Ti₃Rh₂Si₃ (Cmcm); r2SCAN meta-GGA; mean Bader atomic volume of titanium: 10.8 Å^3; mean Bader atomic volume of rhodium: 19.2 Å^3; mean Bader atomic volume of silicon: 15.6 Å^3
BF₃ (P2₁/c); r²SCAN+rVV10; calculated bandgap: 9.35 eV
Ca2Rh5GaGe2 (P4/mbm); r2SCAN meta-GGA; plasma frequency ω_p: 2.77 eV; root-mean-square Fermi velocity: 3.70 ×10⁵ m/s; product of resistivity and mean free path: 27.5 ×10⁻¹⁶ Ω m²; lowest Drude plasma frequency: 2.11 eV; maximum Drude plasma frequency: 3.75 eV; product of resistivity and electron mean free path along the most favourable axis: 14.1 ×10⁻¹⁶ Ω m²
Cu₃B₇O₁₃Br (F4̄3c); r²SCAN+U; Br 4p orbital occupancy per atom: 5.7; normalized first moment of the occupied Br 4p projected density of states about the VBM: -0.68 eV